First-principles data

Crystal & Space group & Method & Result \\
\hline
Ba3 F1 Ga1 O4 & I4/mcm & r2SCAN & rms displacement along one axis at 298 K (Ba) 0.100 Å; rms displacement along one axis at 298 K (Ga) 0.077 Å; rms displacement along one axis at 298 K (O) 0.120 Å; rms displacement along one axis at 298 K (F) 0.125 Å \\
F1 Rh1 S1 & P3m1 & r2SCAN+rVV10 & rms displacement along one axis at 298 K (Rh) 0.083 Å; rms displacement along one axis at 298 K (S) 0.087 Å; rms displacement along one axis at 298 K (F) 0.107 Å \\
CsSnS$_{3}$ (cesium tin sulfide) & P$\bar{1}$ & r2SCAN+rVV10 & rms displacement along one axis at 298 K (Cs) 0.180 Å; rms displacement along one axis at 298 K (Sn) 0.138 Å; rms displacement along one axis at 298 K (S) 0.157 Å \\
Ba1 Cu1 Fe1 O5 Y1 & P4mm & r2SCAN+U & rms displacement along one axis at 298 K (Ba) 0.084 Å; rms displacement along one axis at 298 K (Y) 0.069 Å; rms displacement along one axis at 298 K (Cu) 0.071 Å; rms displacement along one axis at 298 K (Fe) 0.065 Å; rms displacement along one axis at 298 K (O) 0.085 Å \\
AgGaSnS$_{4}$ (silver gallium tin sulfide) & I$\bar{4}$ & r2SCAN+rVV10 & rms displacement along one axis at 298 K (Ag) 0.161 Å; rms displacement along one axis at 298 K (Ga) 0.118 Å; rms displacement along one axis at 298 K (Sn) 0.109 Å; rms displacement along one axis at 298 K (S) 0.122 Å \\
half-Heusler MgCuSn & - & r2SCAN & rms displacement along one axis at 298 K (Mg) 0.102 Å; rms displacement along one axis at 298 K (Cu) 0.090 Å; rms displacement along one axis at 298 K (Sn) 0.085 Å \\
Sr$_{4}$SnSe$_{5}$ (strontium tin selenide) & I4 & r2SCAN+rVV10 & rms displacement along one axis at 298 K (Sr) 0.102 Å; rms displacement along one axis at 298 K (Sn) 0.127 Å; rms displacement along one axis at 298 K (Se) 0.104 Å \\
BaSr4Au2O8 & I4/mmm & r2SCAN & rms displacement along one axis at 298 K (Ba) 0.089 Å; rms displacement along one axis at 298 K (Sr) 0.094 Å; rms displacement along one axis at 298 K (Au) 0.072 Å; rms displacement along one axis at 298 K (O) 0.095 Å \\
AuScS2 & R-3m & r2SCAN & rms displacement along one axis at 298 K (Au) 0.151 Å; rms displacement along one axis at 298 K (Sc) 0.107 Å; rms displacement along one axis at 298 K (S) 0.102 Å \\
ZnCoSnO4 & Imma & r2SCAN+U & rms displacement along one axis at 298 K (Zn) 0.076 Å; rms displacement along one axis at 298 K (Co) 0.071 Å; rms displacement along one axis at 298 K (Sn) 0.060 Å; rms displacement along one axis at 298 K (O) 0.073 Å \\
Rb$_{2}$CoF$_{4}$ (rubidium cobalt fluoride) & I4/mmm & r2SCAN+U & rms displacement along one axis at 298 K (Rb) 0.118 Å; rms displacement along one axis at 298 K (Co) 0.088 Å; rms displacement along one axis at 298 K (F) 0.121 Å \\
Ge1 Mn1 Se3 & R$\bar{3}$ & r2SCAN+rVV10 & rms displacement along one axis at 298 K (Mn) 0.111 Å; rms displacement along one axis at 298 K (Ge) 0.109 Å; rms displacement along one axis at 298 K (Se) 0.115 Å \\
marcasite-type NiSe$_{2}$ & - & r2SCAN & rms displacement along one axis at 298 K (Ni) 0.086 Å; rms displacement along one axis at 298 K (Se) 0.079 Å \\
Mg7Si2O8(OH)6 & P63 & r2SCAN & rms displacement along one axis at 298 K (Mg) 0.075 Å; rms displacement along one axis at 298 K (H) 0.142 Å; rms displacement along one axis at 298 K (Si) 0.060 Å; rms displacement along one axis at 298 K (O) 0.077 Å \\
SrMg$_{2}$FeH$_{8}$ (strontium magnesium iron hydride) & P$\bar{3}$m1 & r2SCAN & rms displacement along one axis at 298 K (Sr) 0.093 Å; rms displacement along one axis at 298 K (Mg) 0.089 Å; rms displacement along one axis at 298 K (Fe) 0.069 Å; rms displacement along one axis at 298 K (H) 0.153 Å \\
Hf1 S1 Si1 & P4/nmm & r2SCAN & rms displacement along one axis at 298 K (Hf) 0.056 Å; rms displacement along one axis at 298 K (Si) 0.064 Å; rms displacement along one axis at 298 K (S) 0.065 Å \\
GaSb3(PO4)6 & R3 & r2SCAN & rms displacement along one axis at 298 K (Ga) 0.068 Å; rms displacement along one axis at 298 K (Sb) 0.060 Å; rms displacement along one axis at 298 K (P) 0.066 Å; rms displacement along one axis at 298 K (O) 0.098 Å \\
BeCdSn$_{2}$P$_{4}$ (beryllium cadmium tin phosphide) & I$\bar{4}$ & r2SCAN & rms displacement along one axis at 298 K (Be) 0.100 Å; rms displacement along one axis at 298 K (Cd) 0.105 Å; rms displacement along one axis at 298 K (Sn) 0.087 Å; rms displacement along one axis at 298 K (P) 0.088 Å \\
Ca$_{5}$Si$_{3}$ (calcium silicide) & I4/mcm & r2SCAN & rms displacement along one axis at 298 K (Ca) 0.110 Å; rms displacement along one axis at 298 K (Si) 0.099 Å \\
Cs2AgTaS4 & Fddd & r2SCAN+rVV10 & rms displacement along one axis at 298 K (Cs) 0.182 Å; rms displacement along one axis at 298 K (Ag) 0.182 Å; rms displacement along one axis at 298 K (Ta) 0.125 Å; rms displacement along one axis at 298 K (S) 0.157 Å \\
CrB-type VB & - & r2SCAN & rms displacement along one axis at 298 K (V) 0.045 Å; rms displacement along one axis at 298 K (B) 0.057 Å \\
rock-salt PbSe & Fm-3m & r2SCAN+rVV10 & rms displacement along one axis at 298 K (Pb) 0.127 Å; rms displacement along one axis at 298 K (Se) 0.109 Å \\
LiVCl4 & P-1 & r2SCAN+U+rVV10 & rms displacement along one axis at 298 K (Li) 0.169 Å; rms displacement along one axis at 298 K (V) 0.113 Å; rms displacement along one axis at 298 K (Cl) 0.126 Å \\
Fe2HfGe & Fm-3m & r2SCAN & rms displacement along one axis at 298 K (Fe) 0.057 Å; rms displacement along one axis at 298 K (Hf) 0.051 Å; rms displacement along one axis at 298 K (Ge) 0.060 Å \\